RbClO$_2$ (space group Cmcm, no. 63) / r²SCAN shifted to the HSE06 gap / photon energy at which the direct absorption coefficient reaches 1 μm⁻¹ 4.98 eV / calculated onset–gap separation (E$_{onset}$ − E$_{gap}$) 0.75 eV / photon energy at which the direct absorption coefficient reaches 10 μm⁻¹ 6.78 eV / α$_{dir}$(589 nm) 0.00 per μm / maximum theoretical PV efficiency for a 0.5-micrometer-thick absorber (direct absorption only) 0.0 %
Ba$_6$Y$_2$Ti$_4$O$_{17}$ (space group P6$_3$/mmc, no. 194) / r²SCAN shifted to the HSE06 gap / photon energy at which the direct absorption coefficient reaches 1 μm⁻¹ 4.63 eV / calculated onset–gap separation (E$_{onset}$ − E$_{gap}$) 0.28 eV / photon energy at which the direct absorption coefficient reaches 10 μm⁻¹ 5.12 eV / α$_{dir}$(589 nm) 0.00 per μm / maximum theoretical PV efficiency for a 0.5-micrometer-thick absorber (direct absorption only) 0.0 %
LiGeSbO$_5$ (space group C2/c, no. 15) / r²SCAN shifted to the HSE06 gap / photon energy at which the direct absorption coefficient reaches 1 μm⁻¹ 4.91 eV / calculated onset–gap separation (E$_{onset}$ − E$_{gap}$) 0.52 eV / photon energy at which the direct absorption coefficient reaches 10 μm⁻¹ 5.45 eV / α$_{dir}$(589 nm) 0.00 per μm / maximum theoretical PV efficiency for a 0.5-micrometer-thick absorber (direct absorption only) 0.0 %
Sc$_2$ZrMoO$_8$ (space group Cmmm, no. 65) / r²SCAN shifted to the HSE06 gap / photon energy at which the direct absorption coefficient reaches 1 μm⁻¹ 3.55 eV / calculated onset–gap separation (E$_{onset}$ − E$_{gap}$) 0.63 eV / photon energy at which the direct absorption coefficient reaches 10 μm⁻¹ 3.93 eV / α$_{dir}$(589 nm) 0.00 per μm / maximum theoretical PV efficiency for a 0.5-micrometer-thick absorber (direct absorption only) 1.6 %